First-principles data

compound  symmetry  system  theory  remark  result
GaAs  F-43m  Sn on Ga's site at the Ga core of the Lomer edge dislocation, Burgers vector 1/2⟨110⟩, line along ⟨110⟩, glide plane (001), core structure: 5/7 ring, one defect per 16.0 Å of line  DFT-r2SCAN  this method missed its lab check in Si; the clean dislocation would itself be charged; includes the potential of a charged line, which depends on the cell; the crystal between the cell's cores is strongly sheared  binding energy to the dislocation (positive if they attract, charge +1) 0.80 eV
Si  Fd$\bar{3}$m  Ar interstitial at the 90° Shockley partial dislocation, Burgers vector 1/6⟨112⟩, line along ⟨110⟩, glide plane (111), core structure: glide set, with the double-period reconstruction, one defect per 15.4 Å of line  DFT-r2SCAN  this method missed its lab check  binding energy to the dislocation (positive if they attract, charge 0) 3.09 eV